PtGeS (Pca2$_{1}$, No. 29), (100) face, 11.7 Å film by r2SCAN → valence band maximum below the vacuum level 5.09 eV
Ag2CdGeSTe3 (Ama2) by PET-OMat-S (machine-learned potential) → bulk modulus K 38 GPa
PbSe$_{2}$ (I4/mcm, No. 140), $\mathrm{Zr_{Pb}}$, 1 in 8 by SCAN+rVV10 (remark: doubtful) → ΔE$_{sub}$ -1.60 eV
Ir$_{3}$Te$_{8}$ (R$\bar{3}$, No. 148), $\mathrm{Se_{Te}}$ (4-fold site), 1 in 32 by vdW-DF2 → average DOS within approximately ±0.4 eV of the Fermi level 0.335 states/eV per atom
InAsS$_{3}$, $\mathrm{Si_{As}}$ in a sheet, 1 in 4 by LDA (remark: doubtful: it includes the strain energy of another functional's geometry) → ΔE$_{sub}$ -0.42 eV
InAl$_{2}$B$_{2}$As$_{5}$ (Cm, No. 8) by HISS → calculated min. direct gap 1.085 eV, direction-averaged hole mass m$_{h}$ (harmonic mean) 0.348 m_e
LaRhNiSi$_{2}$ (I$\bar{4}$m2, No. 119), $\mathrm{Al_{Ni}}$, 1 in 5 by r2SCAN → ΔE$_{sub}$ 0.15 eV
MoIr$_{5}$ (C2/m, No. 12), (010) face, 3.8 Å film by HSE12+SOC → calculated E$_{gap}$ 0.00 eV